Calculated properties

Calculations on LiMg₂Ga [Fm3̄m, #225] with vdW-DF-C09 yield a D(E) averaged from about 0.2 eV below to about 0.2 eV above E_F of 0.265 states/eV per atom, a mean Fermi velocity ⟨v_F⟩ of 6.908 10⁵ m/s, a modulus of rigidity (Hill average) of 24.09 GPa, a Hill-averaged Young's modulus of 60.45 GPa, a C11 of 55.90 GPa and a C12 of 33.60 GPa. Calculations on TiTaRu₂ [P4/mmm, #123] with AM05 (remark: doubtful: the average over energy may be far from the value at the Fermi level itself, and can even change the other way) yield a D(E) averaged from about 0.2 eV below to about 0.2 eV above E_F of 0.808 states/eV per atom.